DFT results

HSE06-D3(BJ)//r²SCAN+rVV10 run on a-SiO2 with 4.1 F atoms/nm², etch step (*O)2SiF2 + CH3F(g) → (*O)SiF3 + *OCH3 (CH3F breaking the Si-O back bond), at the Si that starts bonded to F at 1.56, F at 1.58, O at 1.60 and O at 1.61 Å, whose 1.61 Å bond breaks, 1.45 nm² cell (remark: r2SCAN+rVV10 missed its lab check on barriers; one patch of a glass that a learned potential made; one site of one small amorphous model; the surface is metastable, as it has a lower form) finished: activation energy from the adsorbed state = 2.62 eV, E(TS) − E(separated reactants) = 2.33 eV, reverse barrier height = 2.58 eV, largest energy rise from any state to a later one on the reaction profile (overall barrier) = 2.62 eV
RPBE//r²SCAN+rVV10 run on Si(111) whose top-layer Si atoms each carry one H, etch step (*Si)2Si(OH)2 + H2O(g) + H2O(g) → (*Si)Si(OH)3 + *SiH + H2O(g) (H2O breaking the Si-Si back bond, with a second H2O as the proton's relay; once the site has reacted with 1 H2O), 1.15 nm² cell (remark: r2SCAN+rVV10 missed its lab check on barriers; a higher saddle may lie on the way; other bonds change too) finished: forward barrier measured from an intermediate = 1.86 eV, energy of the transition state relative to the isolated reactants = 1.43 eV, Ea,reverse relative to an intermediate = 1.59 eV